At the r2SCAN+rVV10 level, Ti-terminated Ti2SnC (0001) with a TiAl (101) overlayer shows a work of separation of 4.00 J/m², a work of adhesion (at most twice the metal's surface energy) of 4.00 J/m², a contact angle of 17 degrees and a spacing of 2.43 Å.